DFT results

orthorhombic Ta$_2$WTiC$_4$ (Cmmm)
functional: PBEsol+DMFT
maximum dynamically screened moment of a d shell in the paramagnetic state: 0.056 μB
highest instantaneous on-site magnetic moment of the d electrons: 1.506 μB
quasiparticle mass renormalization: 1.019

MoSi3C4 (P3m1)
functional: r2SCAN+SOC
D(E) averaged from about 0.2 eV below to about 0.2 eV above E$_F$: 0.161 states/eV per atom

zinc-blende CdSe, biaxially strained by +1.2% in the (110) plane
functional: HSEsol
calculated band gap E$_g$: 1.25 eV
lab value: unstrained CdSe (zincblende, F-43m): band gap 1.7 eV (300 K)

trigonal ZrSi$_4$C$_5$ (P3m1), same cell size and shape as TiSi$_4$C$_5$
functional: PBEsol
lowest optical-branch frequency at the BZ center (negative for an imaginary mode): -44.37 1/cm

Li5InO4 (P2/m)
functional: r2SCAN+rVV10
remark: doubtful
hole effective mass (harmonic mean over directions): 1.812 m₀

monoclinic Au$_2$ZnSnS$_3$Te (Cm)
functional: PET-MAD-S 1.6 (machine-learned potential)
remark: without LO-TO splitting
highest optical phonon frequency at Γ: 332 1/cm

tetragonal KBa$_2$PO (P4/mmm)
functional: MACE-MPA-0 (machine-learned potential)
Hill-averaged shear modulus G$_H$: 24.31 GPa
Hill Young's modulus E$_H$: 61.68 GPa
elastic modulus C$_{11}$: 86.44 GPa
elastic modulus C$_{12}$: 31.35 GPa
elastic modulus C$_{13}$: 16.92 GPa
elastic modulus C$_{33}$: 97.08 GPa

tetragonal SrIr$_2$In$_2$ (I4/mmm)
functional: PBEsol
lowest optical-branch frequency at the BZ center (negative for an imaginary mode): 75.47 1/cm
ρ$_{ab}$ (phonon-limited, 300 K): 21.87 μΩ·cm
phonon-limited resistivity along the c axis at 300 K: 12.75 μΩ·cm
electron-phonon coupling constant λ: 0.296
electron mean free path at 300 K: 10.45 nm